{"compound": "In2SeS", "space_group": "P3m1", "system": "free-standing 2D crystal, 2-layer-thick film", "method": "PBE+D4", "ionisation energy [eV]": 5.8}